Q: What does GGA-PBE give for layered hexagonal AlN in P63/mmc?
A: The lattice constant a is 3.316 Å and the lattice constant c is 4.200 Å.